DFT results

## cubic Fe-Co-Ni-Ga compound FeCoNiGa (F-43m, #216)
r²SCAN results
⟨V<sub>Bader</sub>⟩(Fe): 10.8 Å^3
⟨V<sub>Bader</sub>⟩(Co): 11.9 Å^3
⟨V<sub>Bader</sub>⟩(Ni): 12.2 Å^3
⟨V<sub>Bader</sub>⟩(Ga): 12.0 Å^3

## monoclinic manganese palladium antimonide MnPd<sub>4</sub>Sb (C2/m, #12)
r²SCAN results
⟨V<sub>Bader</sub>⟩(Mn): 11.1 Å^3
⟨V<sub>Bader</sub>⟩(Pd): 16.5 Å^3
⟨V<sub>Bader</sub>⟩(Sb): 17.8 Å^3

## triclinic lanthanum osmium bromide La<sub>10</sub>Os<sub>2</sub>Br<sub>15</sub> (P-1, #2)
r2SCAN+rVV10 results
⟨V<sub>Bader</sub>⟩(La): 23.8 Å^3
⟨V<sub>Bader</sub>⟩(Os): 36.6 Å^3
⟨V<sub>Bader</sub>⟩(Br): 41.5 Å^3

## triclinic C<sub>6</sub>H<sub>5</sub>K<sub>2</sub>NaO<sub>7</sub> (P-1, #2)
r2SCAN+rVV10 results
⟨V<sub>Bader</sub>⟩(K): 19.6 Å^3
⟨V<sub>Bader</sub>⟩(Na): 8.1 Å^3
⟨V<sub>Bader</sub>⟩(H): 5.1 Å^3
⟨V<sub>Bader</sub>⟩(C): 6.0 Å^3
⟨V<sub>Bader</sub>⟩(O): 16.6 Å^3

## tetragonal lithium protactinium nitride LiPaN<sub>2</sub> (I4<sub>1</sub>/amd, #141)
r²SCAN results
⟨V<sub>Bader</sub>⟩(Li): 3.6 Å^3
⟨V<sub>Bader</sub>⟩(Pa): 17.0 Å^3
⟨V<sub>Bader</sub>⟩(N): 17.6 Å^3

## monoclinic cesium mercury scandium iodide CsHgScI<sub>6</sub> (C2, #5)
r2SCAN+rVV10 results
⟨V<sub>Bader</sub>⟩(Cs): 41.5 Å^3
⟨V<sub>Bader</sub>⟩(Hg): 25.4 Å^3
⟨V<sub>Bader</sub>⟩(Sc): 11.6 Å^3
⟨V<sub>Bader</sub>⟩(I): 52.5 Å^3

## tetragonal chromium palladium germanide CrPd<sub>14</sub>Ge (P4/mmm, #123)
r²SCAN results
⟨V<sub>Bader</sub>⟩(Cr): 10.5 Å^3
⟨V<sub>Bader</sub>⟩(Pd): 15.2 Å^3
⟨V<sub>Bader</sub>⟩(Ge): 13.2 Å^3

## Y5In4Al (P4/mmm)
r²SCAN results
⟨V<sub>Bader</sub>⟩(Y): 18.4 Å^3
⟨V<sub>Bader</sub>⟩(In): 33.9 Å^3
⟨V<sub>Bader</sub>⟩(Al): 30.6 Å^3

## rhombohedral molybdenum selenide Mo<sub>3</sub>Se<sub>4</sub> (R-3, #148)
r²SCAN results
⟨V<sub>Bader</sub>⟩(Mo): 14.0 Å^3
⟨V<sub>Bader</sub>⟩(Se): 28.3 Å^3

## Pd4Pt2Sn (C2/m)
r²SCAN results
⟨V<sub>Bader</sub>⟩(Pd): 15.1 Å^3
⟨V<sub>Bader</sub>⟩(Pt): 17.0 Å^3
⟨V<sub>Bader</sub>⟩(Sn): 14.7 Å^3

## hexagonal manganese ruthenium zinc phosphide Mn<sub>3</sub>Ru<sub>3</sub>ZnP<sub>4</sub> (P-6m2, #187)
r²SCAN results
⟨V<sub>Bader</sub>⟩(Mn): 10.0 Å^3
⟨V<sub>Bader</sub>⟩(Ru): 15.3 Å^3
⟨V<sub>Bader</sub>⟩(Zn): 11.6 Å^3
⟨V<sub>Bader</sub>⟩(P): 14.8 Å^3

## rhombohedral cerium indium gallium iodide CeIn<sub>2</sub>GaI<sub>6</sub> (R3, #146)
r2SCAN+U results
⟨V<sub>Bader</sub>⟩(Ce): 22.7 Å^3
⟨V<sub>Bader</sub>⟩(In): 34.6 Å^3
⟨V<sub>Bader</sub>⟩(Ga): 25.4 Å^3
⟨V<sub>Bader</sub>⟩(I): 53.7 Å^3

## orthorhombic potassium copper vanadium selenide KCu<sub>2</sub>VSe<sub>4</sub> (Ama2, #40)
r²SCAN results
⟨V<sub>Bader</sub>⟩(K): 23.4 Å^3
⟨V<sub>Bader</sub>⟩(Cu): 14.4 Å^3
⟨V<sub>Bader</sub>⟩(V): 10.3 Å^3
⟨V<sub>Bader</sub>⟩(Se): 33.9 Å^3

## cubic thallium palladium chloride TlPdCl<sub>3</sub> (Pm-3m, #221)
r²SCAN results
⟨V<sub>Bader</sub>⟩(Tl): 30.2 Å^3
⟨V<sub>Bader</sub>⟩(Pd): 14.9 Å^3
⟨V<sub>Bader</sub>⟩(Cl): 25.2 Å^3

## triclinic titanium chloride TiCl<sub>3</sub> (P-1, #2)
r2SCAN+U+rVV10 results
⟨V<sub>Bader</sub>⟩(Ti): 9.5 Å^3
⟨V<sub>Bader</sub>⟩(Cl): 28.9 Å^3

## monoclinic yttrium telluride Y<sub>5</sub>Te (Cm, #8)
r²SCAN results
⟨V<sub>Bader</sub>⟩(Y): 31.0 Å^3
⟨V<sub>Bader</sub>⟩(Te): 38.8 Å^3

## monoclinic Co2 P1 S3 (P2<sub>1</sub>, #4)
r²SCAN results
⟨V<sub>Bader</sub>⟩(Co): 9.7 Å^3
⟨V<sub>Bader</sub>⟩(P): 14.5 Å^3
⟨V<sub>Bader</sub>⟩(S): 15.9 Å^3

## monoclinic potassium cerium scandium telluride K<sub>2</sub>CeScTe<sub>4</sub> (P2/m, #10)
r2SCAN+rVV10 results
⟨V<sub>Bader</sub>⟩(K): 22.4 Å^3
⟨V<sub>Bader</sub>⟩(Ce): 22.5 Å^3
⟨V<sub>Bader</sub>⟩(Sc): 12.5 Å^3
⟨V<sub>Bader</sub>⟩(Te): 49.9 Å^3

## rhombohedral rubidium thallium lead chloride Rb<sub>3</sub>Tl<sub>3</sub>PbCl<sub>8</sub> (R-3m, #166)
r2SCAN+rVV10 results
⟨V<sub>Bader</sub>⟩(Rb): 28.2 Å^3
⟨V<sub>Bader</sub>⟩(Tl): 33.0 Å^3
⟨V<sub>Bader</sub>⟩(Pb): 24.2 Å^3
⟨V<sub>Bader</sub>⟩(Cl): 35.3 Å^3

## orthorhombic Ge1 Sc1 Si1 (Cmcm, #63)
r²SCAN results
⟨V<sub>Bader</sub>⟩(Sc): 11.0 Å^3
⟨V<sub>Bader</sub>⟩(Ge): 20.8 Å^3
⟨V<sub>Bader</sub>⟩(Si): 21.3 Å^3

## A15 Nb3Sn (Pm-3n)
r²SCAN results
⟨V<sub>Bader</sub>⟩(Nb): 17.4 Å^3
⟨V<sub>Bader</sub>⟩(Sn): 22.3 Å^3

## monoclinic Cs1 La1 O6 Se2 (C2/c, #15)
r²SCAN results
⟨V<sub>Bader</sub>⟩(Cs): 34.7 Å^3
⟨V<sub>Bader</sub>⟩(La): 18.6 Å^3
⟨V<sub>Bader</sub>⟩(Se): 16.1 Å^3
⟨V<sub>Bader</sub>⟩(O): 16.8 Å^3

## trigonal C1 In2 N1 Ti4 (P-3m1, #164)
r²SCAN results
⟨V<sub>Bader</sub>⟩(Ti): 10.3 Å^3
⟨V<sub>Bader</sub>⟩(In): 25.4 Å^3
⟨V<sub>Bader</sub>⟩(C): 13.6 Å^3
⟨V<sub>Bader</sub>⟩(N): 12.1 Å^3

## orthorhombic Ba-Ag-Zn compound Ba<sub>3</sub>Ag<sub>2</sub>Zn<sub>2</sub> (Immm, #71)
r²SCAN results
⟨V<sub>Bader</sub>⟩(Ba): 33.5 Å^3
⟨V<sub>Bader</sub>⟩(Ag): 39.0 Å^3
⟨V<sub>Bader</sub>⟩(Zn): 26.7 Å^3